DFT results

Compound & Space group & Theory & Computed band gap [eV] \\
\hline
rhombohedral YInSe3 & R3c & DD-RSH-CAM & 1.91 \\